According to r²SCAN, Pd4Cu3Ag [P4/mmm] has an imaginary part of the interband dielectric function at 0.5 eV of 27, an imaginary part of the interband dielectric function at 0.75 eV of 24, an imaginary part of the interband dielectric function at 1 eV of 28, an imaginary part of the interband dielectric function at 1.25 eV of 26, an imaginary part of the interband dielectric function at 1.5 eV of 23 and an imaginary part of the interband dielectric function at 2 eV of 17. At the r²SCAN level, AuAg2Y3 [P4/mmm] shows an imaginary part of the interband dielectric function at 0.5 eV of 56, an imaginary part of the interband dielectric function at 0.75 eV of 53, an imaginary part of the interband dielectric function at 1 eV of 24, an imaginary part of the interband dielectric function at 1.25 eV of 10, an imaginary part of the interband dielectric function at 1.5 eV of 6.4 and an imaginary part of the interband dielectric function at 2 eV of 5.6. At the r²SCAN level, Ca2Pd5Bi [I4mm] shows an imaginary part of the interband dielectric function at 3 eV of 11 and an imaginary part of the interband dielectric function at 5 eV of 6.0. According to r²SCAN, CoFeTaSc [F-43m] has an imaginary part of the interband dielectric function at 3 eV of 20 and an imaginary part of the interband dielectric function at 5 eV of 12. According to r²SCAN, RuGe [Pnma] has an imaginary part of the interband dielectric function at 3 eV of 14 and an imaginary part of the interband dielectric function at 5 eV of 12. At the r²SCAN level, In4Pt2Ni [R-3m] shows an imaginary part of the interband dielectric function at 3 eV of 12 and an imaginary part of the interband dielectric function at 5 eV of 5.1. According to r²SCAN, ScLa2BaO5 [Immm] has an imaginary part of the interband dielectric function at 3 eV of 1.0 and an imaginary part of the interband dielectric function at 5 eV of 1.9. According to r²SCAN, Sn2Pt3Ca [P6/mmm] has an imaginary part of the interband dielectric function at 3 eV of 7.1 and an imaginary part of the interband dielectric function at 5 eV of 6.8. According to r²SCAN, PdNi2Ge2 [Pm] has an imaginary part of the interband dielectric function at 3 eV of 12 and an imaginary part of the interband dielectric function at 5 eV of 10. According to r²SCAN, CuY2P [Amm2] has an imaginary part of the interband dielectric function at 3 eV of 12 and an imaginary part of the interband dielectric function at 5 eV of 8.0. At the r²SCAN level, InNb8 [I4/mmm] shows an imaginary part of the interband dielectric function at 0.5 eV of 109, an imaginary part of the interband dielectric function at 0.75 eV of 73, an imaginary part of the interband dielectric function at 1 eV of 59, an imaginary part of the interband dielectric function at 1.25 eV of 46, an imaginary part of the interband dielectric function at 1.5 eV of 38 and an imaginary part of the interband dielectric function at 2 eV of 25. At the r²SCAN level, Co4Fe3Mn [Im-3m] shows an imaginary part of the interband dielectric function at 0.5 eV of 14, an imaginary part of the interband dielectric function at 0.75 eV of 11, an imaginary part of the interband dielectric function at 1 eV of 17, an imaginary part of the interband dielectric function at 1.25 eV of 27, an imaginary part of the interband dielectric function at 1.5 eV of 28 and an imaginary part of the interband dielectric function at 2 eV of 22. According to r²SCAN, ZrScS3 [P-6c2] has an imaginary part of the interband dielectric function at 0.5 eV of 2.7, an imaginary part of the interband dielectric function at 0.75 eV of 2.2, an imaginary part of the interband dielectric function at 1 eV of 3.3, an imaginary part of the interband dielectric function at 1.25 eV of 3.2, an imaginary part of the interband dielectric function at 1.5 eV of 3.3 and an imaginary part of the interband dielectric function at 2 eV of 2.5. According to r²SCAN, Al2NiZr2 [C2/c] has an imaginary part of the interband dielectric function at 0.5 eV of 57, an imaginary part of the interband dielectric function at 0.75 eV of 50, an imaginary part of the interband dielectric function at 1 eV of 40, an imaginary part of the interband dielectric function at 1.25 eV of 29, an imaginary part of the interband dielectric function at 1.5 eV of 21 and an imaginary part of the interband dielectric function at 2 eV of 14. According to r²SCAN, Y3SeS2 [P-3m1] has an imaginary part of the interband dielectric function at 3 eV of 1.3 and an imaginary part of the interband dielectric function at 5 eV of 3.7. At the r²SCAN level, La3AgAl2 [P4/mmm] shows an imaginary part of the interband dielectric function at 3 eV of 9.8 and an imaginary part of the interband dielectric function at 5 eV of 4.8. At the r²SCAN+rVV10 level, TiTe3 [Cmcm] shows an imaginary part of the interband dielectric function at 0.5 eV of 15, an imaginary part of the interband dielectric function at 0.75 eV of 16, an imaginary part of the interband dielectric function at 1 eV of 17, an imaginary part of the interband dielectric function at 1.25 eV of 16, an imaginary part of the interband dielectric function at 1.5 eV of 17 and an imaginary part of the interband dielectric function at 2 eV of 14. At the r²SCAN level, InPd5Sc6 [Immm] shows an imaginary part of the interband dielectric function at 3 eV of 6.4 and an imaginary part of the interband dielectric function at 5 eV of 12. At the r²SCAN level, Sn4Mg4Ca3 [Immm] shows an imaginary part of the interband dielectric function at 0.5 eV of 2.1, an imaginary part of the interband dielectric function at 0.75 eV of 2.0, an imaginary part of the interband dielectric function at 1 eV of 3.1, an imaginary part of the interband dielectric function at 1.25 eV of 6.5, an imaginary part of the interband dielectric function at 1.5 eV of 11 and an imaginary part of the interband dielectric function at 2 eV of 28. According to r²SCAN, AgY4La3 [P4/mmm] has an imaginary part of the interband dielectric function at 0.5 eV of 50, an imaginary part of the interband dielectric function at 0.75 eV of 38, an imaginary part of the interband dielectric function at 1 eV of 32, an imaginary part of the interband dielectric function at 1.25 eV of 33, an imaginary part of the interband dielectric function at 1.5 eV of 27 and an imaginary part of the interband dielectric function at 2 eV of 19. According to r²SCAN, ScPtZn2 [Fm-3m] has an imaginary part of the interband dielectric function at 0.5 eV of 20, an imaginary part of the interband dielectric function at 0.75 eV of 7.7, an imaginary part of the interband dielectric function at 1 eV of 7.9, an imaginary part of the interband dielectric function at 1.25 eV of 10, an imaginary part of the interband dielectric function at 1.5 eV of 13 and an imaginary part of the interband dielectric function at 2 eV of 23. According to r²SCAN, BiAu2Pd [F-43m] has an imaginary part of the interband dielectric function at 3 eV of 12 and an imaginary part of the interband dielectric function at 5 eV of 6.9. According to r²SCAN, Mn2CrAl [P4/mmm] has an imaginary part of the interband dielectric function at 3 eV of 16 and an imaginary part of the interband dielectric function at 5 eV of 9.5. According to r²SCAN, TaTiS3 [P21/m] has an imaginary part of the interband dielectric function at 0.5 eV of 45, an imaginary part of the interband dielectric function at 0.75 eV of 45, an imaginary part of the interband dielectric function at 1 eV of 29, an imaginary part of the interband dielectric function at 1.25 eV of 14, an imaginary part of the interband dielectric function at 1.5 eV of 9.1 and an imaginary part of the interband dielectric function at 2 eV of 7.1.